Simulation summary

With DFT-LDA, we obtain for tantalum-site hafnium (HfTa) (next to 8 Ta) in Ta₇Mo in C2/m (on 1 of 28 sublattice sites) a density of states within about 0.4 eV of the Fermi level of 1.196 states/eV per atom. With HISS, we obtain for Ti₃Mo₃Ge₂Si in P31m a density of states within about 0.4 eV of the Fermi level of 0.494 states/eV per atom. With OFR2, we obtain for Li substituting for Zn in LaPt4Zn in Cmmm (1 in 6) a density of states within about 0.4 eV of the Fermi level of 0.433 states/eV per atom. With DFT-LDA, we obtain for tellurium-site bismuth (BiTe) (site 3 of 3) in Nb₂W₂Se₅Te₃ in P1 (on 1 of 6 sublattice sites) a density of states within about 0.4 eV of the Fermi level of 0.496 states/eV per atom. With GGA-PBEsol, we obtain for Sc₂Cu₃AgAl₆ in P6̄m2 a density of states within about 0.4 eV of the Fermi level of 0.309 states/eV per atom and an energy of mixing from ScCu2Al3 and ScAg2Al3 in the P6/mmm structure of 7.375 meV/atom. With GGA-PBEsol, we obtain for IrNi₃Si₂ in Pmc2₁ a density of states within about 0.4 eV of the Fermi level of 0.324 states/eV per atom. Calculations on SiBi₃O₇ in P6₃ with r²SCAN+rVV10 yield a density of states within about 0.4 eV of the Fermi level of 0.378 states/eV per atom. Calculations on LaRuFeP₂ in I4̄m2 with DFT-LDA yield a density of states within about 0.4 eV of the Fermi level of 0.617 states/eV per atom. With WC, we obtain for C15 LaPt₂ a density of states within about 0.4 eV of the Fermi level of 0.508 states/eV per atom. With r²SCAN+SOC, we obtain for the neutral germanium vacancy (VGe) in Pd₆Ge₂S in P31m (27-atom supercell) a density of states within about 0.4 eV of the Fermi level of 0.329 states/eV per atom. Calculations on Nb₂SnPb₃ in Fdd2 with r²SCAN yield a density of states within about 0.4 eV of the Fermi level of 0.527 states/eV per atom, a shear modulus (Hill average) of 43.25 GPa, a Young's modulus (Hill average) of 112.3 GPa, an energy of mixing from NbSn2 and NbPb2 in the Fddd structure of 8.394 meV/atom, a Poisson's ratio (Hill average) of 0.298 and a longitudinal speed of sound in a polycrystal of 3.741 km/s. Calculations on the neutral gold vacancy (VAu) (3-fold site) in Au₄InP₁₀ in R3m (30-atom supercell) with HSE yield a density of states within about 0.4 eV of the Fermi level of 0.241 states/eV per atom. Calculations on Mn₃Cr₅Co₄Ge₄ in P4̄3m with MS-PBEl (remark: doubtful) yield a density of states within about 0.4 eV of the Fermi level of 0.339 states/eV per atom, a spin polarisation near the Fermi level of 93.22 % and a largest spin moment on one atom of 3.131 μB. With HSE, we obtain for Ba₂ScPd₄Sb₃ in C222 a density of states within about 0.4 eV of the Fermi level of 0.424 states/eV per atom. With r²SCAN+D3(BJ), we obtain for tellurium-site bismuth (BiTe) (site 1 of 2) in Pt₄S₃Se₃Te₂ in P1 (on 1 of 4 sublattice sites) a density of states within about 0.4 eV of the Fermi level of 0.313 states/eV per atom. With HSEsol, we obtain for Sr₇Au₃ in P6₃mc a density of states within about 0.4 eV of the Fermi level of 0.648 states/eV per atom. Calculations on MgRh₂In in P4/mmm with rev-vdW-DF2 yield a density of states within about 0.4 eV of the Fermi level of 0.384 states/eV per atom. Calculations on sulfur-site chlorine (ClS) in Hf₂TiSSe₅ in P3m1 (on 1 of 4 sublattice sites) with rVV10 yield a density of states within about 0.4 eV of the Fermi level of 0.331 states/eV per atom. With r²SCAN+rVV10, we obtain for titanium-site tin (SnTi) (site 1 of 2) in ZrTi₂NbN₄ in P4mm (on 1 of 8 sublattice sites) a density of states within about 0.4 eV of the Fermi level of 0.413 states/eV per atom. Calculations on HfZr₄Se₇Te₃ in P3m1 with r²SCAN yield a density of states within about 0.4 eV of the Fermi level of 0.194 states/eV per atom. Calculations on Zn substituting for Ag (site 1 of 3) in Ag5Cu2 in R-3m (1 in 20) with r²SCAN (remark: doubtful) yield a density of states within about 0.4 eV of the Fermi level of 0.241 states/eV per atom. Calculations on a neutral Rh vacancy in RhNiCu2Al4 in Amm2 (32-atom cell) with DFT-LDA yield a density of states within about 0.4 eV of the Fermi level of 0.292 states/eV per atom. Calculations on Bi substituting for Na (next to 8 Na) in Na5Li3 in Im-3m (1 in 20) with SCAN yield a density of states within about 0.4 eV of the Fermi level of 0.440 states/eV per atom. With HSE, we obtain for La2Pd2PAsO2 in P4mm a density of states within about 0.4 eV of the Fermi level of 0.300 states/eV per atom. With BLYP, we obtain for rhodium-site arsenic (AsRh) in WRh₃ in P6₃/mmc (on 1 of 18 sublattice sites) a density of states within about 0.4 eV of the Fermi level of 0.805 states/eV per atom. With r²SCAN+SOC, we obtain for Ti substituting for Sc in Sc2CoAl8 in P4/mmm (1 in 8) a density of states within about 0.4 eV of the Fermi level of 0.313 states/eV per atom. Calculations on Y₂PdAg in Fm3̄m with r²SCAN yield a density of states within about 0.4 eV of the Fermi level of 0.649 states/eV per atom. Calculations on a neutral native oxygen interstitial (Oᵢ) in NaBaNb₂O₆ in Cmmm (30-atom supercell) with GGA-PBEsol yield a density of states within about 0.4 eV of the Fermi level of 0.108 states/eV per atom. With vdW-DF2, we obtain for boron-site aluminum (AlB) in Pd₂B in Pnnm (on 1 of 8 sublattice sites) a density of states within about 0.4 eV of the Fermi level of 0.306 states/eV per atom. With r²SCAN, we obtain for the neutral vanadium vacancy (Vac_V) in VWCr₂ in Fm3̄m (32-atom supercell) a density of states within about 0.4 eV of the Fermi level of 0.795 states/eV per atom. With WC, we obtain for Ca₂Rh₃AlSi₄ in P4̄m2 a density of states within about 0.4 eV of the Fermi level of 0.506 states/eV per atom. Calculations on the neutral palladium vacancy (VPd) in Sr₃Pd₆Bi₂Sb in P3̄m1 (36-atom supercell) with r²SCAN yield a density of states within about 0.4 eV of the Fermi level of 0.328 states/eV per atom.